With PET-MAD-S 1.6+D3(BJ) (machine-learned potential), we obtain for InGeO3 (P-31m) a lowest q = 0 optical phonon frequency ν_opt (minus sign if imaginary) of 83.95 cm⁻¹, a lattice thermal conductivity (κxx + κyy + κzz)/3 at room temperature of 20.47 W/(m·K), a basal-plane (⊥ c) lattice thermal conductivity at room temperature of 23.18 W/(m·K), a lattice thermal conductivity in the c direction at room temperature of 15.06 W/(m·K) and a mean κ_lat of the monoisotopic crystal at room temperature of 20.70 W/(m·K).
With r2SCAN, we obtain for Zn2Ni3CdMg2 (Immm, no. 71) (in the Mg2CdPd3Zn2 lattice) a lowest q = 0 optical phonon frequency ν_opt (minus sign if imaginary) of 69.66 cm⁻¹.
With PBEsol, we obtain for VCuAgSO3 (P1, no. 1) a lowest q = 0 optical phonon frequency ν_opt (minus sign if imaginary) of 64.75 cm⁻¹.
With r2SCAN, we obtain for Sc4PSe3 (Pm-3m, no. 221) (under biaxial strain of +2% in the (111) plane, other dimensions fixed) a lowest q = 0 optical phonon frequency ν_opt (minus sign if imaginary) of 80.52 cm⁻¹.